Calculated properties

revPBE0 predicts that NaLiGaSbS4 [P2/m] has a computed band gap of 1.64 eV.
BLYP+D3(BJ) gives KB3S5 [P1] (remark: doubtful: it includes the strain energy of another functional's geometry) an energy of formation of -0.92 eV per atom.
DFT (PBEsol) gives SrCF [C2/m] a mean electron mass of 0.87 electron masses.
hybrid DFT (HSE06) predicts that KSeO4 [P-1] (+2.25% axial strain along [100] at fixed cross-section) has a computed smallest direct gap of 5.681 eV, an energy relative to the unstrained cell of 0.381 meV/atom and a uniaxial stress, positive in tension of 0.625 GPa.
PET-MAD-S 1.6 (machine-learned potential) gives ScAuSn [Pnma] a shear modulus (Hill average) of 25.46 GPa, a Young's modulus (Hill average) of 69.92 GPa, an energy relative to the P-62m structure of -6.09 meV/atom, a Poisson's ratio (Hill average) of 0.373, a longitudinal speed of sound in a polycrystal of 3.658 km/s and a transverse speed of sound in a polycrystal of 1.645 km/s.
DFT (PBEsol) gives Ta5W2 [C2/m] a density of states within about 0.2 eV of the Fermi level of 0.916 states/eV per atom.
DFT-LDA predicts that LaSF [P4/nmm] ((001) biaxial strain, ε∥ = +1%, ε⊥ = 0) has a hole mass (harmonic mean over directions) of 1.149 m_e, an energy relative to the unstrained cell of 2.820 meV/atom and a mean in-plane stress, positive in tension of 2.416 GPa.
HISS predicts that HfAu4Hg [C2/m] has a density of states within about 0.2 eV of the Fermi level of 0.269 states/eV per atom.
r2SCAN+SOC predicts that Pb4CdS2Se3 [R-3m] has an energy of formation of -0.58 eV per atom.
MS-PBEl predicts that LaCo3CuC [P6/mmm] (remark: doubtful: it includes the strain energy of another functional's geometry) has an energy of formation of -0.10 eV per atom.
DFT (r2SCAN) gives Co4PdPt [Cm] (FM spin arrangement) a net moment of 1.39 μB per atom.
MS-PBEl gives Ge2H8N2 [P21/c] a computed smallest direct gap of 3.507 eV.
DFT (PBEsol) predicts that ScGaB2O6 [R-3] (on the lattice of LuScB2O6) has a mean electron mass of 1.60 electron masses.
DFT (r2SCAN) gives W3GaC2 [P63/mmc] (under an applied pressure of 4 GPa) a density of states within about 0.4 eV of the Fermi level of 0.581 states/eV per atom.
MACE-MPA-0 (machine-learned potential) predicts that CrMn3S6 [R-3] has a volume of 17.1 Å³ per atom.
DFT-LDA gives IrCoSi [P4/nmm] an energy of formation of -0.45 eV per atom.
DFT-LDA gives TiCrIrZn [F-43m] (parallel magnetic moments) a density of states within about 0.4 eV of the Fermi level of 0.445 states/eV per atom, a spin polarisation near the Fermi level of -61.49 % and a largest spin moment on one atom of 2.820 μB.
optB88-vdW predicts that Cs2CrBr6 [Fm-3m] has a density of states within about 0.2 eV of the Fermi level of 1.226 states/eV per atom, a spin polarisation near the Fermi level of 60.84 % and a largest spin moment on one atom of 2.504 μB.
MACE-MPA-0+D3(BJ) (machine-learned potential) gives COS [R3m] a volume of 23.2 Å³ per atom.
In experiments on BaO (cubic, Fm-3m), the refractive index is 1.9841 (single crystal, at 589 nm, 298 K). DFT (r2SCAN) predicts that NiAs-type BaO [P63/mmc] has an onset of strong absorption (10 per μm) of 4.125 eV, a reflectance at 589 nm of 13.32 %, a refractive index at 589 nm of 2.150, an extinction coefficient at 589 nm of 0.000 and a refractive index at 193 nm of 2.283.
HSE06+D3 predicts that ordered TiSnS2.5Se1.5 [P3m1] has a computed smallest direct gap of 0.937 eV.
DFT (PBEsol) predicts that VSn2 [Fddd] has a density of states within about 0.4 eV of the Fermi level of 0.692 states/eV per atom.
PET-OMat-S (machine-learned potential) gives SnSi8C [R3m] (-2.4% axial strain along [11-20] at fixed cross-section) an energy relative to the unstrained cell of 4.804 meV/atom and a uniaxial stress, positive in tension of -3.276 GPa.
DFT (PBEsol) predicts that FeRhCu [P4/nmm] has a net moment of 0.80 μB per atom.